{"compound": "Zn3V2O8", "space_group": "Cmce", "system": "Fe substituting for V, 1 in 4", "method": "DFT-r2SCAN", "total magnetization of the cell [μ_B]": 3, "largest local spin magnetic moment μ_spin [μ_B]": 2.202}
{"compound": "ordered ScAs₀.₅Sb₀.₅", "space_group": "No. 166", "system": "(112̄0) face, 5.9 Å film", "method": "PET-OMat-S (machine-learned potential)", "surface energy σ [J m-2]": 1.17}
{"compound": "ScZn₂Ga₂", "space_group": "No. 139", "system": "(100) face, 3.9 Å film", "method": "DFT (LDA)", "average DOS within approximately ±0.2 eV of the Fermi level [states/eV per atom]": 0.508}
{"compound": "Ba₂IrO₃", "space_group": "No. 71", "system": "(010) face, 6.0 Å film", "method": "DFT-HSE06", "work function [eV]": 3.01}
{"compound": "Zr₄TiIn₃", "space_group": "No. 139", "system": "(100) face, 10.8 Å film", "method": "LDA (VWN)", "average DOS within approximately ±0.2 eV of the Fermi level [states/eV per atom]": 1.074}
{"compound": "Sr₂Cu₃NiAs₄", "space_group": "No. 115", "system": "neutral nickel-on-copper antisite (Ni_Cu) (4-fold site), 30-atom cell", "method": "DFT-HSE06", "average DOS within approximately ±0.4 eV of the Fermi level [states/eV per atom]": 0.336}
{"compound": "awaruite (Ni₃Fe)", "system": "nickel-site copper (Cu_Ni), 1 in 24", "method": "DFT-r2SCAN", "average DOS within approximately ±0.4 eV of the Fermi level [states/eV per atom]": 0.606, "spin polarization around the Fermi energy [%]": -56.51, "total magnetization of the cell [μ_B]": 41.31, "largest local spin magnetic moment μ_spin [μ_B]": 3.209}
{"compound": "NbTi2Te6", "space_group": "C2/m", "system": "sheet, 2 layers", "method": "PBEsol+DMFT", "largest long-lived d-shell local moment in the paramagnetic state [μ_B]": 0.262, "maximum instantaneous local moment of a d shell [μ_B]": 1.770, "mass enhancement factor": 1.176}
{"compound": "TiMnO₄", "space_group": "No. 13", "system": "neutral vacant manganese site (Va_Mn), 24-atom cell, from the pure elements", "method": "DFT (LDA)", "remark": "not the ground state; doubtful: it includes the strain energy of another functional's geometry", "defect formation energy [eV]": 7.84}
{"compound": "Zr₃NiCu₂Al₃", "space_group": "No. 189", "method": "DFT (LDA)", "average DOS within approximately ±0.2 eV of the Fermi level [states/eV per atom]": 0.537}
{"compound": "Pd3NiSe6", "space_group": "R3", "system": "Br substituting for Se (site 1 of 2), 1 in 24", "method": "mBEEF", "remark": "doubtful", "average DOS within approximately ±0.4 eV of the Fermi level [states/eV per atom]": 0.479}
{"compound": "La₂Rh₃Ge", "space_group": "No. 194", "method": "MACE-MPA-0 (machine-learned potential)", "Voigt–Reuss–Hill shear modulus [GPa]": 28.01, "VRH-averaged elastic modulus E [GPa]": 77.85, "single-crystal elastic constant C11 [GPa]": 176.8, "single-crystal elastic constant C12 [GPa]": 80.50, "single-crystal elastic constant C13 [GPa]": 90.24, "single-crystal elastic constant C33 [GPa]": 186.1}
{"compound": "Ca₂Pb", "space_group": "No. 62", "system": "neutral vacant calcium site (Va_Ca) (13-fold site), 24-atom cell, Pb-rich", "method": "BEEF-vdW", "remark": "doubtful: it includes the strain energy of another functional's geometry", "defect formation energy [eV]": 0.65}
{"compound": "ordered K₀.₅Na₀.₅CuTe", "space_group": "No. 164", "system": "tellurium-site antimony (Sb_Te), 1 in 8", "method": "DFT-HSE06", "computed energy of the lowest unoccupied state relative to the highest occupied state [eV]": 0.000}
{"compound": "ScHfIr2", "space_group": "P4/mmm", "system": "(110) surface, 11.0 Å film", "method": "PET-MAD-S 1.6 (machine-learned potential)", "surface energy σ [J m-2]": 1.98}
{"compound": "Au2Ni3Sn2", "space_group": "R-3m", "method": "HSE12s", "average DOS within approximately ±0.2 eV of the Fermi level [states/eV per atom]": 0.331}
{"compound": "SrCaNH", "space_group": "Imma", "method": "DFT-PBEsol", "Debye temperature (elastic) [K]": 426.5, "max. Γ phonon freq. (computed cell) [cm^-1]": 854.1}
{"compound": "TaRh₂Zn", "space_group": "No. 139", "system": "(100) face, 10.2 Å film", "method": "DFT-r2SCAN", "work function [eV]": 4.66}
{"compound": "BaAg5Ga2", "space_group": "Immm", "system": "(010) surface, 11.3 Å film", "method": "WC", "work function [eV]": 3.32}
{"compound": "InTaO₄", "space_group": "No. 30", "system": "indium-site mercury (Hg_In), 1 in 4", "method": "DFT-PBEsol", "total magnetization of the cell [μ_B]": 1, "largest local spin magnetic moment μ_spin [μ_B]": 0.232}
{"compound": "Sr2PtCu3Ge4", "space_group": "C222", "system": "Bi substituting for Ge (site 3 of 3), 1 in 12", "method": "SOGGA", "average DOS within approximately ±0.4 eV of the Fermi level [states/eV per atom]": 0.430}
{"compound": "Ba₂Pt₄InSn", "space_group": "No. 164", "system": "(101̄0) face, 8.0 Å film", "method": "DFT-HSE06", "computed electronic band gap [eV]": 0.00}
{"compound": "Zn₄SnPbTe₈", "space_group": "No. 38", "method": "PET-OMAD-S (machine-learned potential)", "polycrystalline transverse sound velocity [km/s]": 1.631, "Debye temperature (elastic) [K]": 172.8}
{"compound": "MnPd₃Ga₂", "space_group": "No. 123", "method": "DFT-r2SCAN", "unit-cell parameter a [Å]": 3.090, "length of lattice vector c [Å]": 9.218}